compound  space group  functional  result
hexagonal YZnGa  No. 194  DFT-r2SCAN  d_NN(Zn–Ga) 2.51 Å; d_NN(Y–Ga) 3.11 Å
Na6O(AsO4)Br  F-43m  DFT-r2SCAN  d_NN(As–O) 1.70 Å; d_NN(Na–O) 2.24 Å; d_NN(Na–Br) 3.38 Å
Sc3Hf3FeTe2  Amm2  DFT-r2SCAN  d_NN(Hf–Fe) 2.56 Å; d_NN(Sc–Fe) 2.92 Å; d_NN(Sc–Te) 3.00 Å
tetragonal SrLa2Cu2O6  No. 139  r2SCAN+U  d_NN(Cu–O) 1.93 Å; d_NN(La–O) 2.32 Å; d_NN(Sr–O) 2.60 Å
monoclinic Pd8CuIn2  No. 12  DFT-r2SCAN  d_NN(Pd–Cu) 2.62 Å; d_NN(Pd–In) 2.68 Å; d_NN(Pd–Pd) 2.69 Å
Na2Li2SeS  P4mm  DFT-r2SCAN  d_NN(Li–S) 2.48 Å; d_NN(Li–Se) 2.55 Å; d_NN(Na–S) 2.84 Å; d_NN(Na–Se) 2.89 Å
monoclinic La3Mg2Ag4  No. 12  DFT-r2SCAN  d_NN(Mg–Ag) 2.83 Å; d_NN(La–Ag) 3.13 Å
orthorhombic Ca5Rh2Au2  No. 64  DFT-r2SCAN  d_NN(Rh–Rh) 2.60 Å; d_NN(Ca–Rh) 3.00 Å; d_NN(Ca–Au) 3.04 Å